DFT results

As3 In4 N1 (Pm-3m) was studied in r²SCAN (remark: doubtful: the cell and its end members may not have kept one structure), where its ΔE_mix vs. Fm-3m InN and Fm-3m InAs equals 294.4 meV atom⁻¹. As1 In2 N1 (P4/mmm) was studied in r²SCAN (remark: doubtful: the cell and its end members may not have kept one structure), where its ΔE_mix vs. Fm-3m InN and Fm-3m InAs equals 464.9 meV atom⁻¹.